First-principles data

[PBEsol] HfO2 in the centrosymmetric orthorhombic Pbcn structure with niobium substituting for 6.25% of the cations and nitrogen for 3.12% of the anions, no applied stress, one SQS realization with cell contents Hf30Nb2O62N2 (remark: not checked against measurements): shortest lattice parameter of the pseudocubic cell = 4.898 Å, intermediate pseudo-cubic cell parameter = 5.190 Å, longest pseudocubic lattice parameter = 5.716 Å
[r2SCAN] tetragonal (P42/nmc) ZrO2 doped with 6.25 at.% Ge (cation basis), +1% biaxial strain relative to the polar phase's (001) plane, lowest-energy orientation for this phase, one Zr30Ge2O64 SQS cell (remark: not checked against measurements; the tetragonal cell is distorted, and is tetragonal only on average): shortest lattice parameter of the pseudocubic cell = 5.067 Å, intermediate pseudo-cubic cell parameter = 5.104 Å, longest pseudocubic lattice parameter = 5.372 Å